Computed values

compound, symmetry, theory, result, experiment
ReB2-type WB2, P6_3/mmc, PBEsol, mass density 12.04 g/cm³; mean nearest-neighbour (NN) spacing 1.947 Å; lattice constant a 2.913 Å; c-axis lattice parameter 7.714 Å; mean distance d_avg of the 8 nearest atoms from the W site 2.308 Å, WB2 (phase not stated): density = 13 g/cm³
defect chalcopyrite CdIn2Te4, -, PBE, mass density 5.488 g/cm³; mean nearest-neighbour (NN) spacing 2.843 Å; lattice constant a 6.384 Å; c-axis lattice parameter 12.66 Å; mean distance d_avg of the 4 nearest atoms from the In site 2.842 Å, "density = 5.9 g/cm³ (defect chalcopyrite), a = 6.205, c = 12.4 Å (thiogallate)"